DFT results

crystal	symmetry	system	theory	remark	result
Ti3Mn2Al3	Immm	-	r2SCAN with spin–orbit coupling	-	magnetocrystalline anisotropy constant 0.058 MJ/m³; magnetic anisotropy energy (MAE) 0.022 meV per magnetic atom
PdSO3	P2_1/m	600 K	r2SCAN+rVV10	-	median speed of the phonons responsible for heat conduction along the hardest heat-flow direction 1.6 km/s; median relaxation time of heat-carrying phonons along the lowest-κ direction 5.5 ps
Rh4Fe3Cr2	C2/m	-	r2SCAN with spin–orbit coupling	-	orbital moment μL of Cr for b-axis magnetisation 0.007 μ_B; m_orb(Cr) for M ∥ [0.09 0 1] 0.013 μ_B
HfScCuSe4	Imma	antisite copper on the scandium sublattice (Cu_Sc)	HSE	further charges may be stable	(−1/−2) CTL above the VBM 0.51 eV; (−1/−2) CTL below the CBM 0.08 eV
Bi2InAu2	P6_3/mmc	gold-197 Mössbauer spectra	r2SCAN+rVV10	-	quadrupole splitting ΔEQ of Au -0.83 mm/s; principal EFG component Vzz at the Au site -7.80 ×10²¹ V/m²; Au-site field-gradient asymmetry parameter 0.00
Au2La6S	P2_1/c	-	r²SCAN	-	principal EFG component Vzz at the Au site 23.9 ×10²¹ V/m²; Au-site field-gradient asymmetry parameter 0.45; unsigned quadrupole coupling constant (QCC) of Au 316 MHz; highest Au NQR frequency 163 MHz
ZnSnAs2(101) (I-42d)/AgInS2(101) (I-42d), fit 2	-	-	r2SCAN+rVV10	-	interfacial dipole shift -0.85 eV
PdIrNbTa	Pmmm	iridium-193 Mössbauer spectra	r²SCAN	-	quadrupole splitting ΔEQ of Ir -1.12 mm/s; principal EFG component Vzz at the Ir site -7.25 ×10²¹ V/m²; Ir-site field-gradient asymmetry parameter 0.02
OsTl3F8	P6_3mc	-	r²SCAN	-	principal EFG component Vzz at the Os site 3.72 ×10²¹ V/m²; Os-site field-gradient asymmetry parameter 0.00; unsigned quadrupole coupling constant (QCC) of Os 77.5 MHz; highest Os NQR frequency 38.7 MHz
AuSc6As2Se3	C2/m	-	r²SCAN	-	principal EFG component Vzz at the Au site -23.0 ×10²¹ V/m²; Au-site field-gradient asymmetry parameter 0.34; unsigned quadrupole coupling constant (QCC) of Au 305 MHz; highest Au NQR frequency 155 MHz
TaSmNaKO5	P4/nmm	tungsten on the tantalum site (W_Ta)	r2SCAN with HSE06 band edges	-	zero-phonon transition energy for hole capture by the q = 0 defect 3.95 eV; relaxation energy for hole capture in charge state 0 1.27 eV; average phonon energy for hole capture in charge state 0 73 meV; emission maximum assuming radiative hole capture by a center of charge 0 2.68 eV; PL band width W(300 K) for hole capture by the 0 state 0.76 eV
V4CoPt5	Pmmm	-	r²SCAN	-	principal EFG component Vzz at the Co site -1.42 ×10²¹ V/m²; Co-site field-gradient asymmetry parameter 0.76; unsigned quadrupole coupling constant (QCC) of Co 14.4 MHz; highest Co NQR frequency 2.90 MHz
Au2AgPd	P4/mmm	-	r²SCAN	-	principal EFG component Vzz at the Au site -6.86 ×10²¹ V/m²; Au-site field-gradient asymmetry parameter 0.54; unsigned quadrupole coupling constant (QCC) of Au 90.8 MHz; highest Au NQR frequency 47.6 MHz
GaZnPtIr	Pmmm	iridium-193 Mössbauer spectra	r²SCAN	-	quadrupole splitting ΔEQ of Ir 2.23 mm/s; principal EFG component Vzz at the Ir site 13.1 ×10²¹ V/m²; Ir-site field-gradient asymmetry parameter 0.80
Ag(100) (Fm-3m)/Pb2ZrTiO6(110) (I4mm) [perovskite (100)] Schottky contact	-	-	r2SCAN+rVV10 with HSE06 band edges	this method failed a lab check: a barrier's change between two metals on one substrate	barrier height ΦBn 0.43 eV; barrier height ΦBp 2.68 eV
CoCrB	Pnma	-	r2SCAN with spin–orbit coupling	-	m_orb(Cr) for M ∥ [1 −0.35 0] -0.002 μ_B; m_orb(Co) for M ∥ [1 −0.35 0] 0.011 μ_B; orbital moment μL of Cr for spins parallel to the c axis -0.004 μ_B